[DFT (r2SCAN)] In4SnS8 (stannum indium sulfide) in R3m, no. 160: B/G = 2.50, vl = 4.38 km s⁻¹, transverse acoustic velocity = 2.24 km s⁻¹, average sound speed v_avg = 2.50 km s⁻¹, Debye characteristic temperature = 259 K, minimum lattice thermal conductivity = 0.59 W m⁻¹ K⁻¹
[r²SCAN+rVV10] C4H7LiO6 in P21/c, no. 14: B/G = 2.07, vl = 4.54 km s⁻¹, transverse acoustic velocity = 2.46 km s⁻¹, average sound speed v_avg = 2.75 km s⁻¹, Debye characteristic temperature = 399 K, minimum lattice thermal conductivity = 1.3 W m⁻¹ K⁻¹
[DFT (r2SCAN)] TaAlB4 in Immm, no. 71 (remark: metallic, and in good metals electrons carry most of the heat): B/G = 1.37, vl = 7.93 km s⁻¹, transverse acoustic velocity = 4.82 km s⁻¹, average sound speed v_avg = 5.33 km s⁻¹, Debye characteristic temperature = 767 K, minimum lattice thermal conductivity = 2.3 W m⁻¹ K⁻¹
[r²SCAN+rVV10] MoO2(NO3)2 (molybdenyl nitrate) in P21/c, no. 14: B/G = 1.92, vl = 2.59 km s⁻¹, transverse acoustic velocity = 1.44 km s⁻¹, average sound speed v_avg = 1.60 km s⁻¹, Debye characteristic temperature = 202 K, minimum lattice thermal conductivity = 0.54 W m⁻¹ K⁻¹
[DFT (r2SCAN)] Zr6RuIn in R-3, no. 148 (remark: metallic, and in good metals electrons carry most of the heat): B/G = 1.96, vl = 4.72 km s⁻¹, transverse acoustic velocity = 2.60 km s⁻¹, average sound speed v_avg = 2.90 km s⁻¹, Debye characteristic temperature = 310 K, minimum lattice thermal conductivity = 0.71 W m⁻¹ K⁻¹
[DFT (r2SCAN)] GdCuS2 in P21/c: B/G = 1.90, vl = 4.80 km s⁻¹, transverse acoustic velocity = 2.67 km s⁻¹, average sound speed v_avg = 2.97 km s⁻¹, Debye characteristic temperature = 332 K, minimum lattice thermal conductivity = 0.79 W m⁻¹ K⁻¹
[DFT (r2SCAN)] HfZrCS in P-3m1 (remark: metallic, and in good metals electrons carry most of the heat): B/G = 1.41, vl = 6.35 km s⁻¹, transverse acoustic velocity = 3.83 km s⁻¹, average sound speed v_avg = 4.24 km s⁻¹, Debye characteristic temperature = 509 K, minimum lattice thermal conductivity = 1.3 W m⁻¹ K⁻¹
[r²SCAN+U] Ce2SiO4Te in Pbcm: B/G = 2.22, vl = 5.30 km s⁻¹, transverse acoustic velocity = 2.81 km s⁻¹, average sound speed v_avg = 3.14 km s⁻¹, Debye characteristic temperature = 367 K, minimum lattice thermal conductivity = 0.94 W m⁻¹ K⁻¹
[DFT (r2SCAN)] YAs3O9 in Cc, no. 9: B/G = 1.46, vl = 4.01 km s⁻¹, transverse acoustic velocity = 2.40 km s⁻¹, average sound speed v_avg = 2.65 km s⁻¹, Debye characteristic temperature = 312 K, minimum lattice thermal conductivity = 0.76 W m⁻¹ K⁻¹
[DFT (r2SCAN)] V4GaPN2 in P-6m2, no. 187 (remark: metallic, and in good metals electrons carry most of the heat): B/G = 1.64, vl = 7.46 km s⁻¹, transverse acoustic velocity = 4.33 km s⁻¹, average sound speed v_avg = 4.80 km s⁻¹, Debye characteristic temperature = 636 K, minimum lattice thermal conductivity = 1.8 W m⁻¹ K⁻¹
[r²SCAN+U] ZnCoO3 in P-1, no. 2: B/G = 2.98, vl = 6.77 km s⁻¹, transverse acoustic velocity = 3.26 km s⁻¹, average sound speed v_avg = 3.67 km s⁻¹, Debye characteristic temperature = 516 K, minimum lattice thermal conductivity = 1.7 W m⁻¹ K⁻¹
[r²SCAN+U] K3NaFe2O8 in P-3m1: B/G = 1.74, vl = 4.60 km s⁻¹, transverse acoustic velocity = 2.62 km s⁻¹, average sound speed v_avg = 2.92 km s⁻¹, Debye characteristic temperature = 349 K, minimum lattice thermal conductivity = 0.88 W m⁻¹ K⁻¹
[DFT (r2SCAN)] Sc4IrPd2Zn in R-3m, no. 166 (remark: metallic, and in good metals electrons carry most of the heat): B/G = 2.57, vl = 4.87 km s⁻¹, transverse acoustic velocity = 2.46 km s⁻¹, average sound speed v_avg = 2.76 km s⁻¹, Debye characteristic temperature = 316 K, minimum lattice thermal conductivity = 0.80 W m⁻¹ K⁻¹
[r²SCAN+rVV10] PdCrTe4 in P2/m, no. 10 (remark: metallic, and in good metals electrons carry most of the heat): B/G = 2.79, vl = 3.07 km s⁻¹, transverse acoustic velocity = 1.51 km s⁻¹, average sound speed v_avg = 1.70 km s⁻¹, Debye characteristic temperature = 172 K, minimum lattice thermal conductivity = 0.39 W m⁻¹ K⁻¹
[DFT (r2SCAN)] K2Cu2GeS4 in P2/c, no. 13: B/G = 2.10, vl = 4.18 km s⁻¹, transverse acoustic velocity = 2.26 km s⁻¹, average sound speed v_avg = 2.52 km s⁻¹, Debye characteristic temperature = 270 K, minimum lattice thermal conductivity = 0.63 W m⁻¹ K⁻¹
[DFT (r2SCAN)] V2W2Mo3 in C2/m (remark: metallic, and in good metals electrons carry most of the heat): B/G = 2.41, vl = 5.86 km s⁻¹, transverse acoustic velocity = 3.03 km s⁻¹, average sound speed v_avg = 3.39 km s⁻¹, Debye characteristic temperature = 409 K, minimum lattice thermal conductivity = 1.1 W m⁻¹ K⁻¹
[DFT (r2SCAN)] CuCr4VSe8 in F-43m: B/G = 2.45, vl = 4.74 km s⁻¹, transverse acoustic velocity = 2.44 km s⁻¹, average sound speed v_avg = 2.73 km s⁻¹, Debye characteristic temperature = 296 K, minimum lattice thermal conductivity = 0.71 W m⁻¹ K⁻¹
[DFT (r2SCAN)] SrPtZn4 in P-6m2, no. 187 (remark: metallic, and in good metals electrons carry most of the heat): B/G = 2.92, vl = 3.79 km s⁻¹, transverse acoustic velocity = 1.84 km s⁻¹, average sound speed v_avg = 2.06 km s⁻¹, Debye characteristic temperature = 233 K, minimum lattice thermal conductivity = 0.60 W m⁻¹ K⁻¹
[DFT (r2SCAN)] CaCuF5 in C2/c, no. 15: B/G = 2.26, vl = 5.86 km s⁻¹, transverse acoustic velocity = 3.09 km s⁻¹, average sound speed v_avg = 3.45 km s⁻¹, Debye characteristic temperature = 429 K, minimum lattice thermal conductivity = 1.2 W m⁻¹ K⁻¹
[DFT (r2SCAN)] MgTa4Rh5 in P4/mmm, no. 123 (remark: metallic, and in good metals electrons carry most of the heat): B/G = 2.80, vl = 4.73 km s⁻¹, transverse acoustic velocity = 2.33 km s⁻¹, average sound speed v_avg = 2.61 km s⁻¹, Debye characteristic temperature = 312 K, minimum lattice thermal conductivity = 0.84 W m⁻¹ K⁻¹
[r²SCAN+rVV10] gamma-NaAsSe2 in Pc, no. 7: B/G = 2.16, vl = 2.87 km s⁻¹, transverse acoustic velocity = 1.54 km s⁻¹, average sound speed v_avg = 1.72 km s⁻¹, Debye characteristic temperature = 174 K, minimum lattice thermal conductivity = 0.38 W m⁻¹ K⁻¹
[r²SCAN+rVV10] C12H14O2 in P-1, no. 2: B/G = 2.07, vl = 4.07 km s⁻¹, transverse acoustic velocity = 2.21 km s⁻¹, average sound speed v_avg = 2.46 km s⁻¹, Debye characteristic temperature = 359 K, minimum lattice thermal conductivity = 1.1 W m⁻¹ K⁻¹
[DFT (r2SCAN)] La3BiO7 in Cmcm, no. 63: B/G = 1.94, vl = 5.35 km s⁻¹, transverse acoustic velocity = 2.96 km s⁻¹, average sound speed v_avg = 3.30 km s⁻¹, Debye characteristic temperature = 392 K, minimum lattice thermal conductivity = 1.0 W m⁻¹ K⁻¹
[r²SCAN+rVV10] C10H10N4OS in P-1: B/G = 2.56, vl = 4.02 km s⁻¹, transverse acoustic velocity = 2.04 km s⁻¹, average sound speed v_avg = 2.28 km s⁻¹, Debye characteristic temperature = 318 K, minimum lattice thermal conductivity = 0.99 W m⁻¹ K⁻¹